Computed values

| compound | space group | system | theory | remark | result |
|---|---|---|---|---|---|
| the second transition state in the aqueous cleavage of the B-N bond of B(OH)2-NHB(NH2)2 (a cluster model of boron nitride) by HF with H3O⁺ | - | 3 further explicit waters, etchant at 1 mol/L, its parts already together, associative path; at this point: H transfer | ωB97M-V/SMD//B3LYP-D4 | - | Wiberg bond index (WBI) for the B-N bond to the departing group 0.70; IAO-derived charge of the boron center 0.92 e; q_IAO(leaving N) -0.84 e |
| interstitial Ga in organosilicate glass (SiCOH) with a methyl-to-Si ratio of 1 | - | defect charge +2, energetically preferred site of each cell, arithmetic mean over cells | DFT-r2SCAN | the glass is a bond-switching model | Ga Bader charge 1.40 e; M_tot 1 Bohr magnetons |
| gaseous TeI2 | - | name: tellurium diiodide | binary-encounter-Bethe (BEB) theory on Hartree-Fock orbitals with an ωB97M-V threshold | not checked against measurements | total cross section for ionization by electron impact at 10 eV 0.596 Å²; total cross section for ionization by electron impact at 12 eV 2.09 Å²; total cross section for ionization by electron impact at 15 eV 5.30 Å²; total cross section for ionization by electron impact at 20 eV 9.32 Å²; total cross section for ionization by electron impact at 30 eV 13.5 Å²; total cross section for ionization by electron impact at 50 eV 15.6 Å² |
| gaseous CH2C(NH2)NH2 | - | 10 Pa diluted in 100 Pa N2 | unimolecular rate theory on PBE0-D3(BJ) | the same calculation in ωB97M-V missed its lab check on main-group rates; faster routes may be missing | log10(k_max / s⁻¹) for total one-step unimolecular decomposition at 100 °C, with k_max an upper bound -31.5; log10(k_max / s⁻¹) for total one-step unimolecular decomposition at 200 °C, with k_max an upper bound -21.2; log10(k_max / s⁻¹) for total one-step unimolecular decomposition at 300 °C, with k_max an upper bound -14.5; log10(k_max / s⁻¹) for total one-step unimolecular decomposition at 400 °C, with k_max an upper bound -9.7; temperature where the upper bound to the summed rate of one-step unimolecular decomposition pathways equals 0.01 s⁻¹ 670 °C |
| elementary step CHCHCHCCH* + * → CHCHCH* + CHC* on Si-terminated NiSi2(111) | - | - | rev-vdW-DF2 | not checked against measurements | reaction energy at infinite separation of the adsorbed species 0.75 eV |
| beta-silicon carbide | - | - | r2SCAN + 3- and 4-phonon and isotope scattering | not checked against measurements | ⟨τph⁻¹⟩ (2 THz, 300 K) 1.8 ns⁻¹; ⟨τph⁻¹⟩ (3 THz, 300 K) 10 ns⁻¹; ⟨τph⁻¹⟩ (4 THz, 300 K) 7.8 ns⁻¹; ⟨τph⁻¹⟩ (6 THz, 300 K) 26 ns⁻¹; ⟨τph⁻¹⟩ (8 THz, 300 K) 28 ns⁻¹; ⟨τph⁻¹⟩ (12 THz, 300 K) 100 ns⁻¹ |
| Si nitride Si-N bond cleavage by H2F3⁻ (Si(NH2)3-NH2 cluster, aqueous phase) | - | associative pathway, 3 additional explicit waters, etchant concentration 1 mol/L | ωB97M-V/SMD//B3LYP-D4 | this method missed its lab check; the change with temperature is unreliable; ωB97M-V's Si-N barriers are far below those from measured etch rates | Gibbs energy of activation at 80 °C taken as the largest increase from the reactants or any preceding minimum 19.7 kJ mol⁻¹; common logarithm of the transition-state theory (TST) rate per bond per second in 1 molar etchant at 80 °C 10.0 |
| CH2C(O)CHC(CH)O/Ru(10-11) | - | - | rev-vdW-DF2 | - | d(C_ads–Ru_surf), shortest 2.05 angstrom; d(O_ads–Ru_surf), shortest 2.10 angstrom; maximum C-C bond length within the adsorbate 1.48 angstrom; longest C-O bond length in the adsorbate 1.37 angstrom |
| monoclinic HfO2 | P21/c | Co on Hf's site, net spin 5 μB at charge 0 and 4 μB at charge -1 | DD-r2SCAN | the same atoms are lower as another defect | ε(0/−1) − Ev 1.34 eV; Ec − ε(0/−1) 5.24 eV |
| Fd-3m Ge_(1−x)Al_x with x = 0.463% (2.0×10²⁰ substitutional Al atoms per cm³) | - | neutral dopants arranged periodically, fixed undoped r2SCAN cell, without spin-orbit interaction, Ec evaluated at L | DFT-r2SCAN | the same calculation in HSE06 missed its lab check; the band edge that is followed isn't the host's outermost in this method | computed bandgap shift of the undoped host with the same number of holes and a uniform compensating background 0.002 eV |
| α-cristobalite SiO2(101) surface with 4.9 single silanol groups per nm² | - | band of the symmetric N-C stretch of CH3 bonded to N (mixed with the rock of CH3 bonded to N; one mode per cell) at the reacting site after the step O-Hf(C5H5)(NMe2)2* → O-HfH(C5H5)(NMe2)* + MeN=CH2 (earlier: HfCp(NMe2)3 binds at O-H and loses NMe2 as HNMe2), 1.6 nm² supercell | r2SCAN+rVV10 | not checked against measurements; the product may have lower forms | IR band intensity per simulation cell (electric field along the surface normal) 8.2 km/mol |
| H adatom on Cp-covered Rh(111) (2.5 Cp nm⁻²) | - | 1.57 nm² surface supercell | optB88-vdW//rev-vdW-DF2 | the same calculation in rev-vdW-DF2 missed its lab check on clean surfaces; the clean surface's cell may differ in width | weakening of adsorption relative to the clean surface (positive if weaker) 0.07 eV |
| α-Al2O3 | R-3c | Be on Al's site, charge -1, Be relaxed off the site | DFT-r2SCAN | - | on-site force constant of Be along the softest direction 4.9 eV/Å²; Be self-force constant in the principal direction of intermediate stiffness 16.4 eV/Å²; on-site IFC of Be (stiffest axis) 16.4 eV/Å² |
| tetragonal TaRu | P4/mmm | r2SCAN-relaxed structure | PBEsol + Boltzmann transport with a constant mean free path | the same calculation in r2SCAN missed its lab check; the lattice has imaginary phonons at 295 K in one or more functionals; the mean Hall coefficient's sign depends on the scattering that is assumed | ordinary Hall coefficient R0 at 295 K in a weak field parallel to a (negative for electron-like carriers) -0.359 ×10⁻¹⁰ m³/C; low-field ordinary Hall coefficient RH at 295 K for B ∥ c -0.764 ×10⁻¹⁰ m³/C; 295 K ordinary Hall coeff. (low field, avg. over directions, − for electrons, + for holes) -0.494 ×10⁻¹⁰ m³/C |
| amorphous Si3N4 with 4.3 NH2 and 4.3 NH per 100 Å² of surface | - | reaction C5HF6O2* + H2O → Hhfac + OH* at a full inhibitor layer of hexafluoroacetylacetone (enol) (bound by Hhfac + NH2* → C5HO2F6* + NH3; 1.7 per nm²), 1.16 nm² surface unit cell | ωB97M-V//r2SCAN+rVV10 | r2SCAN+rVV10 missed its lab check on layers' densities and losses; its edge-sharing tetrahedra may be unusually reactive; one patch of a glass that a learned potential made; the slab has a lower form | surface reaction barrier starting from the adsorbed state 1.29 eV; transition-state energy relative to the separated reactants 0.97 eV; adsorbed-product state energy with respect to the isolated reactants -0.57 eV; reaction energy between isolated reactants and isolated products 0.40 eV; reaction energy for desorption of the gaseous product 0.97 eV |
| Ge(100)-(2×1):H with one H per dimer atom | - | etch step (*Ge)2(*GeH)GeH + HF(g) + NH3(g) → (*Ge)2(*GeH)GeF + H2(g) + NH3(g) (HF replacing H, with NH3 as the proton's relay), 1.28 nm² supercell | HSE06-D3(BJ)//r2SCAN+rVV10 | its k-points omit Γ, so the gap may be too wide | E_LUMO of the reacted slab (E_vac = 0, any gas product removed) -3.66 eV |
| amorphous phase of In-Ga-Zn-O with 2:1:1 cation stoichiometry | - | O atom (bonded to 1 Ga and 2 Zn; 2.42 Å from the defect) at interstitial H (charge -1; as H on metal; nearest metals In at 1.8 Å, Zn at 1.9 Å, Zn at 1.9 Å, Zn at 2.3 Å and Ga at 3.2 Å) | DFT-r2SCAN | not checked against measurements; a learned potential made the glass; usually not the lowest form at this charge; without the cell's charged background, about 0.2 eV higher per unit of positive charge; with the core hole its sign may differ | O 1s binding energy shift in the initial-state approximation, relative to the O mean in the pristine film -0.41 eV; ΔEB(O 1s, initial state) with respect to the same site in the defect-free cell -0.45 eV |
| clean Ge(001)-2×1, with its top layer of P | - | reaction 2 P (top layer) → P2(g) + a dimer vacancy (desorption of a group V dimer) at the two atoms of one dimer (bare P and bare P), 2.56 nm² cell | RPBE//r2SCAN+rVV10 | not checked against measurements; for the first to leave a perfect terrace; no saddle was found | activation energy Ea 3.78 eV |
| AlN (aluminum nitride) | - | Br_{N} center, charge state +2, free-carrier scattering neglected, directionally averaged | PBEsol (partly with r2SCAN force constants) + T-matrix and Boltzmann transport | the same calculation in r2SCAN missed its lab check on dopants that give free carriers; the defect's scattering is probably a little low | phonon thermal conductivity at 300 K and a defect density of 1 × 10¹⁷ cm⁻³ 311 W m-1 K-1; phonon heat conductivity for 1 × 10¹⁸ defects per cubic centimetre at 300 K 299 W m-1 K-1; lattice thermal conductivity κl (300 K, 1e19 defects/cm³) 236 W m-1 K-1; κL at 300 K with 1 × 10²⁰ defects/cm³ 112 W m-1 K-1; phonon heat conductivity for 1 × 10²¹ defects per cubic centimeter at 300 K 36.7 W m-1 K-1 |
| SiI2CH2CHCH2/RhSi(011) (MnP-type, Si-terminated, axes b < a < c) | - | - | rev-vdW-DF2 | some starts fell apart, so it may be short-lived | d(C_ads–Si_surf), shortest 1.96 angstrom; d(Si_ads–Rh_surf), shortest 2.32 angstrom; d(I_ads–Si_surf), shortest 2.71 angstrom; d(I_ads–Rh_surf), shortest 3.04 angstrom; maximum C-C bond length within the adsorbate 1.57 angstrom; carbon–silicon bond length in the adsorbate 1.92 angstrom |
| Σ27 (115)[1-10] symmetric tilt grain boundary in rock-salt TiC | - | - | RPBE | not checked against measurements | work of separation of the interface 2.46 J m⁻² |
| a regular O atom near the interface of amorphous HfO2 on amorphous InGaZn4O7 | - | 1.8 Å into the amorphous HfO2 from interface 2, total charge +1, reaction: O-H → H on another O, sought towards the channel's middle | HSE06 + transition-state theory with a kT/h prefactor | one path at one site in one model; not checked against measurements | log10(kf/s⁻¹) with zero-point energy correction at 125 °C 4.6; log10(kf/s⁻¹) with zero-point energy correction at 400 °C 8.2 |
| CsCl-type RhZn | - | - | r2SCAN + Boltzmann transport | this method missed its lab check | EMFP at 295 K (ρλ product / phonon-limited resistivity) 16.5 nm; current-weighted electron MFP at 295 K 18.2 nm |
| polar o-phase (Pca21) Hf0.5Zr0.5O2 (101) film with 8 layers of metal ions and vacuum on both sides | - | polar axis c, Hf and Zr in alternate planes, at -3% biaxial strain, with 1 × (OH⁻ added on the positive face and H⁺ added on the negative face) per 35 Å² cell | HSE06 on r2SCAN+rVV10 geometries | not checked against measurements | specific surface energy (mean of both faces, relative to the equally strained crystal and free H2O at 0 K) 1.1 J m⁻²; energy relative to the bulk monoclinic (P21/c) phase without strain and free H2O at 0 K 433.9 meV per cation; energy of the corresponding bulk at the same strain with respect to unstrained monoclinic (P21/c) bulk 144.8 meV per cation |
| Cu at the Σ3 (112)[1-10] symmetric tilt grain boundary of bcc Mo | - | one segregated atom for every 0.73 nm² of boundary | RPBE | only its sign in r2SCAN was checked against measurements | effect of solute on work of separation, per solute atom, Rice-Wang (positive = cohesion-enhancing, negative = embrittling), ground-state solute site on either fracture surface -0.91 eV |
| TaB2 | P6/mmm | - | DFT-r2SCAN | - | mean net atomic charge of Ta from Bader (QTAIM) analysis 1.53 e; mean net atomic charge of B from Bader (QTAIM) analysis -0.76 e |
| amorphous-phase InGaZnO4 | - | O atom (bonded to 2 In and 1 Zn; 3.89 Å from the defect) at interstitial H (charge +1; as a hydroxyl; nearest metals Zn at 2.2 Å, Zn at 2.4 Å, In at 2.5 Å, Ga at 2.7 Å and Ga at 2.8 Å) | DFT-r2SCAN | not checked against measurements; a learned potential made the glass; without the cell's charged background, about 0.2 eV higher per unit of positive charge; with the core hole its sign may differ | O 1s binding energy shift in the initial-state approximation, relative to the O mean in the pristine film -0.47 eV; ΔEB(O 1s, initial state) with respect to the same site in the defect-free cell -0.04 eV |
| bare TiN(100) | - | C atom (bonded to 3 H and Al; one of 2 alike) of intact adsorbed AlMe2(OiPr), coverage 0.86 per nm² | r2SCAN ΔSCF on r2SCAN+rVV10 geometries | not checked against measurements; the hole is probably overscreened in this small cell | ΔBE (C 1s, adsorbate-free surface WF added) vs. C bonded to 3 H and Al in the gas-phase DMAI monomer, AlMe2(OiPr) -2.27 eV; final-state (screening) part of the C 1s shift (relative to C bonded to 3 H and Al in gaseous AlMe2(OiPr), after adding the adsorbate-free surface's work function) -2.05 eV |
| the gas-phase dissociative electron attachment e⁻ + MoF2Cl → MoF2⁻ + Cl | - | - | ωB97M-V//ωB97X-D3(BJ) | not checked against measurements; a ground state's spin is unsure | thermochemical threshold Eth(0 K) 2.88 eV |
| free pair of neutral scandium and tungsten atoms | - | lowest potential curve found, separated-atom asymptote set to zero | scalar-relativistic CCSD(T) | not checked against measurements | interaction energy at a separation of 0.9 Å 219.8 eV |
| gaseous InHI | - | name: hydridoiodoindium | ωB97M-V//ωB97X-D3(BJ) | - | weight of In-centered 5p orbitals in the relaxed anion's excess-electron orbital 34 %; weight of In-centered 5s orbitals in the relaxed anion's excess-electron orbital 29 %; weight of H-centered 1s orbitals in the relaxed anion's excess-electron orbital 19 %; weight of I-centered 5p orbitals in the relaxed anion's excess-electron orbital 14 %; √⟨r²⟩ of the excess-electron orbital at the anion's equilibrium structure 2.2 angstrom |
| amorphous In-Zn-O with In:Zn = 5:1 | - | In atom (bonded to 5 O at 2.07 to 2.23 Å), pristine, quenched model 1 | DFT-r2SCAN | such values missed their lab check, which had only other elements; a learned potential made the glass | ¹¹⁵In NQCC (C_Q) 168 MHz; electric-field-gradient (EFG) asymmetry η 0.72 |